[DFT (LDA)] tausonite (strontium titanium oxide), neutral Ti-on-Sr antisite defect (Ti_Sr), supercell of 35 atoms (remark: doubtful: the moment doesn't fit the electron count, so bands are partly filled on this k-mesh): total magnetization of the cell = 1.777 μ_B, maximum local spin moment = 1.298 μ_B
[optB86b-vdW] CuPt-ordered InGaAs2 (space group R3m, No. 160), neutral In monovacancy (V_In), supercell of 28 atoms (remark: doubtful): total magnetization of the cell = 0.004 μ_B, maximum local spin moment = 0.001 μ_B
[PBE0] ZnCr2O4 (zinc chromite) (space group I41/amd, No. 141), O-site F (F_O), substituted fraction x = 1/16 (remark: doubtful): total magnetization of the cell = 0.500 μ_B, maximum local spin moment = 3.185 μ_B
[DFT (LDA)] 4H-germanium carbide, neutral C monovacancy (V_C) (site 1 of 2), -2% biaxial strain in the (0001) plane, 32-atom supercell (remark: doubtful): total magnetization of the cell = 0.000 μ_B
[DFT (LDA)] CdZnSn2O6 (space group R3), In substituting for Sn (site 1 of 2), 1 in 8 (remark: doubtful): total magnetization of the cell = 0.003 μ_B, maximum local spin moment = 0.000 μ_B
[DFT (PBE)] Ge1 O6 Si2 (space group C2, No. 5), O-site N (N_O) (site 2 of 3), 4.17% N doping: total magnetization of the cell = 1 μ_B, maximum local spin moment = 0.541 μ_B
[DFT (PBE)] Mg1 O6 Re1 Sr2 (space group Fm-3m, No. 225), O-site N (N_O), substituted fraction x = 1/24: total magnetization of the cell = 2.628 μ_B, maximum local spin moment = 0.333 μ_B
[DFT (r2SCAN)] Al2 As1 P1 (space group P3m1, No. 156), neutral As monovacancy (V_As), supercell of 36 atoms: total magnetization of the cell = 1 μ_B, maximum local spin moment = 0.061 μ_B
[DFT (PBE)] ScInAl2O6 (space group R3), neutral Sc vacancy, 40-atom cell: total magnetization of the cell = 3 μ_B, maximum local spin moment = 0.272 μ_B
[optB88-vdW] Cd1 Mg1 Te2 (space group P3m1, No. 156), Te-site Bi (Bi_Te) (next to 3 Cd and 1 Mg), substituted fraction x = 1/18 (remark: doubtful: the moment doesn't fit the electron count, so bands are partly filled on this k-mesh): total magnetization of the cell = 0.718 μ_B, maximum local spin moment = 0.281 μ_B
[PBE+D3] Al2 F8 K1 Rb1 (space group Cmmm, No. 65), Al-site Ge (Ge_Al), substituted fraction x = 1/4: total magnetization of the cell = 1 μ_B, maximum local spin moment = 0.379 μ_B
[DFT (PBE)] As1 Ga3 In1 Sb3 (space group Amm2, No. 38), neutral Sb monovacancy (V_Sb) (next to 2 Ga and 2 In), supercell of 32 atoms (remark: doubtful: the moment doesn't fit the electron count, so bands are partly filled on this k-mesh): total magnetization of the cell = 0.704 μ_B, maximum local spin moment = 0.042 μ_B
[DFT (PBE)] Cd1 Mg1 O4 Zn2 (space group Amm2, No. 38), Cd-site Ag (Ag_Cd), 25% Ag doping: total magnetization of the cell = 1 μ_B, maximum local spin moment = 0.278 μ_B
[PBE+D3] C6 Si5 Sn1 (space group R3, No. 146), neutral Si monovacancy (V_Si) (site 3 of 3), supercell of 24 atoms (remark: doubtful: the moment doesn't fit the electron count, so bands are partly filled on this k-mesh): total magnetization of the cell = 1.41 μ_B, maximum local spin moment = 0.274 μ_B
[PBE+D3(BJ)] AuI (gold monoiodide) (space group P42/ncm, No. 138), I-site Te (Te_I), 6.25% Te-doped, under +3% (001) epitaxial strain (remark: doubtful: the moment doesn't fit the electron count, so bands are partly filled on this k-mesh): total magnetization of the cell = 0.768 μ_B, maximum local spin moment = 0.209 μ_B
[hybrid DFT (HSE06)] MoVS2Te2 (space group P3m1), neutral Te vacancy (next to 3 Mo), 24-atom cell: total magnetization of the cell = 4.004 μ_B, maximum local spin moment = 1.071 μ_B
[DFT (PBEsol)] Mg1 Pb1 S1 Se1 (space group R3m, No. 160), Se-site Cl (Cl_Se), 25% Cl doping (remark: doubtful): total magnetization of the cell = 0.212 μ_B, maximum local spin moment = 0.015 μ_B
[rev-vdW-DF2] Al1 Ga1 N2 (space group R3m, No. 160), Ga-site Sn (Sn_Ga) (site 2 of 4), 8.33% Sn doping (remark: doubtful): total magnetization of the cell = 0.253 μ_B, maximum local spin moment = 0.028 μ_B
[DFT (PBE)] N8 Si5 Zr1 (space group I-4, No. 82), neutral N interstitial (N_i), supercell of 28 atoms: total magnetization of the cell = 1 μ_B, maximum local spin moment = 0.189 μ_B
[DFT (PBEsol)] Cd1 Mn1 O6 Ti2 (space group Pc, No. 7), neutral Ti-on-Cd antisite defect (Ti_Cd), supercell of 40 atoms (remark: not the ground state; doubtful: the moment doesn't fit the electron count, so bands are partly filled on this k-mesh): total magnetization of the cell = 20.99 μ_B, maximum local spin moment = 3.992 μ_B
[DFT (LDA)] alpha-germanium(IV) nitride, neutral N interstitial (N_i), supercell of 28 atoms: total magnetization of the cell = 1 μ_B, maximum local spin moment = 0.332 μ_B
[r2SCAN+rVV10] HfO2 (hafnium dioxide) (space group P-3m1, No. 164), neutral Hf interstitial (Hf_i), supercell of 27 atoms (remark: doubtful: the moment doesn't fit the electron count, so bands are partly filled on this k-mesh): total magnetization of the cell = 1.77 μ_B, maximum local spin moment = 0.171 μ_B
[DFT (PBEsol)] cristobalite-type BAsO4 (space group I-4), neutral As vacancy, 30-atom cell: total magnetization of the cell = 1 μ_B, maximum local spin moment = 0.157 μ_B
[hybrid DFT (HSE06)] Al5 Ga1 N6 (space group P31m, No. 157), Al-site Cd (Cd_Al) (site 2 of 2), 20% Cd doping (remark: doubtful): total magnetization of the cell = 0.996 μ_B